{"compound": "BaInRh2", "space_group": "R-3m", "method": "r2SCAN", "in-plane ρ0 × λ (⊥ c) [10⁻¹⁶ Ω m²]": 12.01, "(ρλ)_c [10⁻¹⁶ Ω m²]": 57.98}
{"compound": "MoRu7", "space_group": "Fmm2", "method": "PBEsol", "lowest q = 0 optical phonon frequency ν_opt (minus sign if imaginary) [cm⁻¹]": 131.9, "λ": 0.460, "mean free path le of conduction electrons at 300 K [nm]": 7.226}
{"compound": "Ca2MgSTe2", "space_group": "Immm", "method": "PBEsol", "formation enthalpy [eV/atom]": -1.52}
{"compound": "AlOSc3", "space_group": "Pm-3m", "method": "vdW-DF3-opt2", "DOS within ~0.2 eV of EF [states/eV per atom]": 0.652}
{"compound": "CsRb2TaTe4", "space_group": "I-42m", "method": "PBEsol", "remark": "without LO-TO splitting", "maximum zone-center phonon frequency (no LO-TO splitting) [cm⁻¹]": 211}
{"compound": "MoRh", "space_group": "P21/m", "method": "r2SCAN+SOC", "DOS within ~0.2 eV of EF [states/eV per atom]": 0.757, "average band velocity magnitude at EF [10⁵ m/s]": 5.195}
{"compound": "AgSi", "space_group": "P2_1/m", "system": "on the lattice of MgSi", "method": "HSE06", "DOS within ~0.2 eV of EF [states/eV per atom]": 0.159, "average band velocity magnitude at EF [10⁵ m/s]": 11.25}
{"compound": "ordered Sr0.5Ca0.5GeSe2", "space_group": "P2/m", "system": "+2.4% biaxial strain in the (001) plane, other dimensions held", "method": "HSE06", "calculated Eg (direct) [eV]": 1.942}
{"compound": "ordered ZnSn0.5Si0.5As2", "space_group": "I-42m", "system": "at 0.5 GPa", "method": "r2SCAN", "lowest q = 0 optical phonon frequency ν_opt (minus sign if imaginary) [cm⁻¹]": 70.88}
{"compound": "BaSrGa4O8", "space_group": "P-31m", "method": "r2SCAN", "remark": "doubtful", "reciprocal of the direction-averaged inverse hole effective mass [m_e]": 3.151}
{"compound": "BeCdGeOS3", "space_group": "P1", "system": "+2% biaxial strain in the (010) plane", "method": "r2SCAN", "static dielectric constant κ": 9.4}
{"compound": "Li7Zn", "space_group": "Fm-3m", "method": "MS0", "DOS within ~0.2 eV of EF [states/eV per atom]": 0.460}